Simulation summary

According to hybrid DFT (HSE06), KZrO3 (C2/m) has a calculated minimum direct energy gap of 5.151 eV.

According to DFT (r2SCAN), Pt2SnPb (P-6m2) has a theoretical density of 13.99 g/cm3, a mean distance to the closest neighbouring atom of 2.745 Å, a mean bond length at the Sn site for 6-fold coordination of 2.783 Å and a mean bond length at the Pb site for 6-fold coordination of 2.815 Å.